At the RPBE ΔSCF on r2SCAN+rVV10 geometries level, a surface Ti atom (bonded to 5 N, and to O of the adsorbate; 0.1 Å below the adsorbate-free surface's top heavy atom; one of 4 alike) beside the adsorbed product of the step CCTBA → CO* + C11H10Co2O5* (CCTBA dissociates at its Co-C bond) on bare TiN(100) (coverage 0.86 per nm²) (remark: its lab check passed, but had no case like this; its calibration, in a metal, may not carry over; the product may have lower forms) shows an E$_{B}$(Ti 2p3/2) (E$_{F}$ = 0, calibrated to one experimental line) of 454.99 eV.
According to PBEsol ΔSCF on r2SCAN+rVV10 geometries, a surface Ti atom (bonded to 6 O; 1.5 Å below the adsorbate-free surface's top heavy atom) beside intact adsorbed SiHCl3 on TiO$_{2}$(001) (anatase, hydroxylated, terminal OH at 4.7 nm⁻²) (areal coverage of 0.78 per square nanometer) (remark: its lab check passed, but had no case like this; the real surface's full reconstruction is left out; its calibration, in a metal, may not carry over; less sure for a transition metal in a compound) has a Ti 2p3/2 BE (vs. E$_{vac}$ of the adsorbate-free surface, one-point calibration to experiment) of 462.89 eV.